Computed values

Q: What does r²SCAN ΔSCF on r²SCAN+rVV10 geometries give for a surface Ti atom (bonded to 8 Si, and to Cl and Si of the adsorbate; 0.1 Å above the adsorbate-free surface's top heavy atom; one of 2 alike) beside reacted Si2Cl6 (split into Cl2Si2 (on Si and Ti), 3 × Cl (on Ti) and Cl (on Si and Ti)) on bare C54-TiSi2(001) (coverage 0.64 per nm²) (remark: its lab check passed, but had no case like this; the thin slab distorts; the surface is metastable, as it has a lower form; its calibration, in a metal, may not carry over; other products may be lower)?
A: The core-level Ti 2p3/2 binding energy (from the Fermi level, calibrated to one measured line) is 454.16 eV.

Q: What does LC-ωPBE-D3(BJ)/SMD//B3LYP-D4 give for the Ge-O hydrolysis step in acidic wet etching of GeO2 (modeled by the Ge(OH)F2-OGe(OH)3 cluster) with aqueous H3O⁺ (3 added explicit waters, c(etchant) = 1 mol/L, along the associative path) (remark: this method missed its lab check; probably too high, as the hydronium must stay beside the bond)?
A: The Gibbs energy of the fourth transition state relative to the separated reactants (Ge-O breaks and H transfer, 25 °C) is 53.0 kJ/mol and the Gibbs energy of the product complex relative to the separated reactants (25 °C) is 33.1 kJ/mol.

Task: estimate the r2SCAN result for the MnP-type PtSi(010) / 4 atomic planes of hcp Ru(0001) / MnP-type PtSi(010) junction (lowest layer named first, shared in-plane supercell holding 3:16:3 surface cells, peak strain 3.1%, angle between close-packed rows across the lower interface 8°, across the upper 8°) (remark: an idealized interface; a lower structure may exist).
Answer: net Bader charge per area of the lower PtSi 0.9 e/nm², net Bader charge per area of the Ru -1.8 e/nm² and net Bader charge per area of the upper PtSi 0.9 e/nm²

Task: estimate the r²SCAN with semicore states result for an In atom (bonded to 6 O at 2.09 to 2.41 Å) in a-InGaZnO (In:Ga:Zn = 3:1:1) (defect-free quenched configuration #2) (remark: such values missed their lab check, which had only other elements; a learned potential made the glass; the sign means little, as η is near 1).
Answer: quadrupole coupling C_Q of ¹¹⁵In 194 MHz

Q: What does HISS give for an O vacancy with added NH near the interface of amorphous SiO2 on amorphous InGaZnO4 (model 2) (2.3 Å into the amorphous InGaZnO4 from interface 1) (remark: one site in one model; includes a wider rearrangement of the stack; not checked against measurements)?
A: The binding energy (positive if bound) relative to a free NH radical (charge 0 before and after) is 5.25 eV.

Task: estimate the scalar-relativistic LDA result for an isolated pair of neutral Be and Mg atoms (lowest electronic state found, relative to the separate atoms) (remark: not checked against measurements).
Answer: interaction energy (1.2 Å apart) 11.54 eV, interaction energy (1.3 Å apart) 9.000 eV, interaction energy (1.4 Å apart) 7.046 eV, interaction energy (1.5 Å apart) 5.528 eV, interaction energy (1.6 Å apart) 4.112 eV and interaction energy (1.8 Å apart) 2.232 eV

Q: What does harmonic transition-state theory on RPBE//rev-vdW-DF2 give for the reaction Co(CH2CHCH2)* → Co* + CH2CHCH2* on Co/Si-terminated CoSi(100) (remark: DFT didn't follow the whole path)?
A: The log10 of the forward rate constant in s⁻¹ (200 °C) is 1.1, the log10 of the forward rate constant in s⁻¹ (300 °C) is 3.1, the log10 of the forward rate constant in s⁻¹ (400 °C) is 4.5 and the log10 of the backward rate constant in s⁻¹ (300 °C, per site at unit coverages) is 8.0.

Q: What does PW6B95-D3(BJ)//ωB97X-D3(BJ) give for the gas-phase reaction Mo(MeCp)(CO)(NO) + B(OH)(OSiH3)2 → MoH(OB(OSiH3)2)(MeCp)(CO)(NO) (second reactant: a molecular model of boron's hydroxyl; surface modeled: silica) (remark: not checked against measurements)?
A: The reaction enthalpy at 298 K is -108.6 kJ/mol.

Q: What does rev-vdW-DF2//r²SCAN+rVV10 give for the reaction O-H* + MoO2Cl2 → O-MoO2Cl* + HCl at a full inhibitor layer of phenol (bound by phenol + OH* → C6H5O* + H2O; 3.6 per nm²) on amorphous Al2O3 with 7.2 OH per nm² (1.11 nm² cell) (remark: not checked against measurements; one patch of a glass that a learned potential made; the slab has a lower form)?
A: The reaction energy (from the separated reactants to the adsorbed products) is 0.41 eV.

Task: estimate the ωB97X-D3(BJ) result for the gas-phase reaction Si(OCH3)3(CH2CH2CH3) + SiH3OH → Si(OCH3)2(OSiH3)(CH2CH2CH3) + CH3OH (second reactant: a molecular model of a lone silanol, in its smallest model; surface modeled: silica).
Answer: Si-O distance (reacting bond in the first reactant) 1.64 Å, Si-O Mayer bond order (reacting bond in the first reactant) 1.21, Hirshfeld charge on the Si in the first reactant 0.51 e, H-O distance (reacting bond in the second reactant) 0.96 Å and H-O Mayer bond order (reacting bond in the second reactant) 0.94

Task: estimate the HSE06//r²SCAN+rVV10 result for the reaction H(g) → H(surface) on 4H-SiC(0001), with one H on each top Si atom, after adsorbing 2.0 H per nm² (simulation cell with a 0.98 nm² cross-section parallel to the surface) (remark: r2SCAN+rVV10 missed its lab check on metals; a rebuilt layer, which a real surface needn't reach; on the hexagonally stacked one of this polytype's two terraces).
Answer: mean reaction energy (from zero up to this coverage) -1.56 eV

Task: estimate the r2SCAN result for MoSi2 in I4/mmm (C11b structure, in shear on (011) along [100], other stresses relaxed).
Answer: true shear stress (at 1.4% shear strain) 2.87 GPa, true shear stress (at 3.5% shear strain) 7.13 GPa, true shear stress (at 7% shear strain) 13.9 GPa, true shear stress (at 10.5% shear strain) 20.1 GPa and true shear stress (at 14% shear strain) 25.2 GPa